crystal & space group & functional & result & experimental value \\
\hline
Hf-Be compound HfBe$_{5}$ & P6/mmm, No. 191 & DFT (r2SCAN) & density ρ 6.11 g/cm^3; decomposition energy (negative if stable) -20 meV per atom; atomization energy per atom 4.49 eV atom⁻¹; Fermi-level density of states 0.25 per eV per atom & density 6.006 g/cm³ (X-ray density) \\
Ag$_{2}$ZnSiTe$_{4}$ & I$\bar{4}$2m, No. 121 & r2SCAN+rVV10 & density ρ 5.78 g/cm^3; decomposition energy (negative if stable) 34 meV per atom; atomization energy per atom 3.02 eV atom⁻¹ & - \\
nickel germanide & P4/nmm, No. 129 & DFT (r2SCAN) & density ρ 8.41 g/cm^3; decomposition energy (negative if stable) 122 meV per atom; atomization energy per atom 4.41 eV atom⁻¹; Fermi-level density of states 0.29 per eV per atom & - \\
BN & F-43m & DFT (r2SCAN) & density ρ 3.50 g/cm^3; decomposition energy (negative if stable) 73 meV per atom; atomization energy per atom 6.77 eV atom⁻¹ & density 3.49 g/cm³ (cubic (c-BN)), cohesive energy 6.7 eV per atom (cubic, four-coordinate structure) \\
gold cadmium antimonide AuCdSb & F$\bar{4}$3m, No. 216 & DFT (r2SCAN) & density ρ 9.94 g/cm^3; decomposition energy (negative if stable) 11 meV per atom; atomization energy per atom 2.46 eV atom⁻¹; Fermi-level density of states 0.25 per eV per atom & - \\
calcium nickel germanide CaNiGe & P4/nmm, No. 129 & revTPSS & density ρ 5.05 g/cm^3; Fermi-level density of states 0.70 per eV per atom & - \\
ZnSb$_{2}$F$_{8}$ & C2/m, No. 12 & r2SCAN+rVV10 & density ρ 4.93 g/cm^3; decomposition energy (negative if stable) 24 meV per atom; atomization energy per atom 3.82 eV atom⁻¹ & - \\
cesium iron chloride Cs$_{3}$Fe$_{2}$Cl$_{9}$ & P$\bar{3}$m1, No. 164 & r2SCAN+U+rVV10 & density ρ 3.58 g/cm^3; decomposition energy (negative if stable) 29 meV per atom & - \\